Computed values

When PbGe$_{7}$ (P3m1, no. 156) is calculated with PET-MAD-S 1.6 (machine-learned potential), the lowest optical phonon at the zone centre (negative if imaginary) is 33.93 cm⁻¹. When hexagonal close-packed palladium is calculated with EAM (force field), the lowest optical phonon at the zone centre (negative if imaginary) is 80.29 cm⁻¹. When ordered In$_{0.375}$Al$_{0.625}$Sb (Cm, no. 8) is calculated with PET-OMat-S (machine-learned potential), the lowest optical phonon at the zone centre (negative if imaginary) is 30.84 cm⁻¹. When γ′-Ni3Al (Pm-3m) is calculated with EAM (force field), the lowest optical phonon at the zone centre (negative if imaginary) is 176.8 cm⁻¹. When InGa4AlN6 (Cm) is calculated with GFN1-xTB (tight binding), the lowest optical phonon at the zone centre (negative if imaginary) is 70.42 cm⁻¹. We ran PET-OMAD-S (machine-learned potential) on an ultrathin sheet of germanium monoselenide (GeSe) and found that its lowest optical phonon at the zone centre (negative if imaginary) is 73.23 cm⁻¹. When SrPtSb (P-6m2) (-0.75% biaxial strain in the (0001) plane) is calculated with DFT (PBE), the lowest optical phonon at the zone centre (negative if imaginary) is 62.88 cm⁻¹. We ran r2SCAN meta-GGA on SrGe$_{2}$Si$_{2}$ (P$\bar{3}$m1, no. 164) and found that its lowest optical phonon at the zone centre (negative if imaginary) is 108.8 cm⁻¹.